First-principles data

Task: estimate the DFT-PBEsol result for BaCaHf2O6 (space group P4/mmm).
Answer: calculated smallest direct gap 3.807 eV

Task: estimate the HSE06@PBE result for tetragonal BaClBr (space group P4/nmm, No. 129).
Answer: calculated smallest direct gap 5.553 eV

Task: estimate the HSE06@PBE result for monoclinic Sn2SeH2 (space group C2/m, No. 12).
Answer: calculated smallest direct gap 1.469 eV

Task: estimate the HSE06@PBE result for Cd2PI (space group P3m1).
Answer: calculated smallest direct gap 0.807 eV